Computed values

We ran LDA on the (011̄5) AlNiO₂ surface (space group R3̄m) (no spin) and found that its surface formation energy is 1.77 J/m².
When the (111) surface of Ba2CaH6 (space group Fm-3m) is calculated with r2SCAN, the surface formation energy is 0.13 J/m².
When the (134̄1) Al₂CuLi₆ surface (space group R3̄m) is calculated with r2SCAN, the surface formation energy is 0.81 J/m².
When the (11-20) surface of Sc2ZrWRu4 (space group R-3m) is calculated with r2SCAN, the surface formation energy is 2.38 J/m².
We ran r2SCAN on the (112̄) Al₂FeRe₂Ti surface (space group C2/m) and found that its surface formation energy is 2.23 J/m².
We ran r2SCAN on the (110) surface of GaAl4N5 (space group Cmc21) and found that its surface formation energy is 2.36 J/m².
When the (022̄1) LiS₂Sb surface (space group R3̄) is calculated with r²SCAN+D4, the surface formation energy is 0.36 J/m².
We ran r2SCAN on the (210) CuLiNiSi surface (space group F4̄3m) (no spin) and found that its surface formation energy is 1.51 J/m².
When the (102̄) N₃V₃₂ surface (space group P2/m) is calculated with r2SCAN, the surface formation energy is 2.59 J/m².
We ran r2SCAN on the (210) Ag₂O₄Sr surface (space group P4₂/mmc) (remark: may be polar) and found that its surface formation energy is 1.32 J/m².
When the (001) surface of BaLa2Ni6B6C3 (space group I4/mmm) (no spin) is calculated with r2SCAN, the surface formation energy is 1.28 J/m².
We ran r2SCAN on the (001) surface of SnSi9 (space group I-4) and found that its surface formation energy is 1.43 J/m².